Calculations on MgIrGe [P4/nmm] with MACE-MPA-0 (machine-learned potential) yield a bulk modulus K of 113 GPa.